free-standing single layer of 1T-SnS2 with one adsorbed nitrogen atom by HSE06 hybrid DFT (remark: the same atoms are lower as another defect; not checked against measurements) => binding energy of the free neutral atom to the sheet (positive if bound) 1.93 eV
potassium adatom on a single layer of InSe in vacuum, with no substrate by rev-vdW-DF2 (remark: depends on the cell's size; not checked against measurements) => binding energy of the free neutral atom to the sheet (positive if bound) 2.10 eV
O interstitial impurity inside a free-standing trigonal-prismatic (2H) MoS2 monolayer by rev-vdW-DF2 (remark: the same atoms are lower as another defect; not checked against measurements) => binding energy of the free neutral atom to the sheet (positive if bound) 2.15 eV
Si interstitial impurity inside a free-standing trigonal-prismatic (2H) MoTe2 monolayer by r2SCAN+rVV10 (remark: not checked against measurements) => binding energy of the free neutral atom to the sheet (positive if bound) 3.67 eV
Hf_ad on free-standing ML 2H-WSe2 by r2SCAN+rVV10 (remark: the same atoms are lower as another defect; not checked against measurements) => binding energy of the free neutral atom to the sheet (positive if bound) 1.79 eV
an adatom of Ti on free-standing monolayer 2H-MoSe2 by r2SCAN+rVV10 (remark: not checked against measurements) => binding energy of the free neutral atom to the sheet (positive if bound) 2.93 eV
interstitial Ti inside the layer in free-standing monolayer 2H-WS2 by HSE06 hybrid DFT (remark: the same atoms are lower as another defect; not checked against measurements) => binding energy of the free neutral atom to the sheet (positive if bound) -0.17 eV
free-standing single layer of 1T-PtSe2 with one adsorbed potassium atom by r2SCAN+rVV10 (remark: depends on the cell's size; not checked against measurements) => binding energy of the free neutral atom to the sheet (positive if bound) 2.14 eV